Simulation summary

| Compound | Space group | Case | Functional | Remark | Result |
|---|---|---|---|---|---|
| gas-phase reaction Ru(cymene) + Si(OH)3(Si(OH)3) → Ru(Si(OH)3)2(cymene) | - | second reactant: a molecular model of an oxygen vacancy, which is an Si-Si bond; surface modeled: silica; cymene: p-cymene | ωB97M-V//ωB97X-D3(BJ) (ωB97X-V for some structures) | not checked against measurements; the new group bends back onto the metal, which a surface may not allow | reaction enthalpy at 298 K -301.1 kJ/mol; Gibbs energy of reaction at 100 °C and 1 bar -209.5 kJ/mol; Gibbs energy of reaction at 200 °C and 1 bar -184.4 kJ/mol; Gibbs energy of reaction at 300 °C and 1 bar -159.4 kJ/mol; Gibbs energy of reaction at 400 °C and 1 bar -134.4 kJ/mol |
| amorphous gallium zinc oxide with an atomic Ga:Zn ratio of 2:1 | - | O atom (bonded to 2 Ga and 1 Zn; 3.64 Å from the defect) (the higher in coupling of 2 such) at interstitial H (charge -1; as H on metal; nearest metals Zn at 1.6 Å, Ga at 1.9 Å, Ga at 2.9 Å, Ga at 2.9 Å and Ga at 3.0 Å) | DFT-r2SCAN | such values missed their lab check; a learned potential made the glass; usually not the lowest form at this charge | quadrupole coupling C_Q of ¹⁷O 4.79 MHz; field-gradient asymmetry η 0.46 |
| zinc blende Al0.67Sc0.33N with Mg on 8.33% of the cation sites and Si on 8.33% of the cation sites | - | stress-free, one quasi-random Al24Sc16Si4Mg4N48 cell | DFT (LDA) | not checked against measurements | energy relative to the wurtzite phase 88.4 meV per formula unit |
| substitutional N on an O site near the amorphous HfO2/amorphous InGa3Zn2O8 interface | - | distance to interface 1 = 1.9 Å, in a-HfO2, nearest neighbors 3 × Hf, 1 × Zn | DFT-HSE06 | one site in one model | net spin moment (charge state +3) 0.00 μB; length of the N atom's shortest bond, to O (charge state +3) 1.389 Å; intrinsic atomic orbital (IAO) charge of the N atom (charge state +3) -0.14 e |
| gaseous NbCl4(OSiMe3) | - | name: tetrachloro(trimethylsiloxo)niobium | binary-encounter-Bethe (BEB) theory on Hartree-Fock orbitals with an ωB97M-V threshold | not checked against measurements | electron-impact ionization rate coefficient (Maxwellian electrons, kT = 2 eV) 3.4e-16 m³/s; electron-impact ionization rate coefficient (Maxwellian electrons, kT = 3 eV) 3.7e-15 m³/s; electron-impact ionization rate coefficient (Maxwellian electrons, kT = 5 eV) 3e-14 m³/s; electron-impact ionization rate coefficient (Maxwellian electrons, kT = 10 eV) 1.8e-13 m³/s |
| N2H4* dissociation to 2 NH2* on the Ir(211) surface covered with 1.8 CH2CHCH2 per nm² | - | surface cell area 1.09 nm² | r2SCAN+rVV10//rev-vdW-DF2 | the same calculation in rev-vdW-DF2 missed its lab check on clean surfaces' barriers | activation barrier from the adsorbed reactant 0.35 eV; reverse activation barrier from the separately adsorbed products 2.93 eV; energy of the transition state less that on the clean surface, both relative to the gas 0.61 eV |
| zinc-blende GaP | F-43m | P on Ga's site, charge +1, spin 1/2, about C3v symmetry, nucleus: Ga with 4 P at 2.34 to 2.36 Å, 2.34 Å from the atom with the most spin, mean of 3 alike | PBEsol on HSE06 geometries | - | net spin on the atom (in its Voronoi cell) 0.014 electrons |
| non-polar orthorhombic (Pbcn) HfO2 with N on 1.56% of the anion sites and H on 1.56% of the anion sites | - | no external stress, supercell composition Hf32O62NH | r2SCAN+rVV10 | not checked against measurements | shortest edge of the pseudocubic cell 4.909 Å; middle edge of the pseudocubic cell 5.204 Å; longest edge of the pseudocubic cell 5.705 Å |